Simulation summary

Task: estimate the DFT-PBE result for NiCuSb2 [P-3m1, No. 164].
Answer: magnetic moment per atom 0.0 μB/atom